Simulation summary

compound  space group  case  method  strain energy Es [meV atom⁻¹]  mean in-plane stress σ∥ (positive = tensile) [GPa]
W2GaCuO8  P2  +3% biaxial strain in the (001) plane  DFT (r2SCAN)  13.88  6.477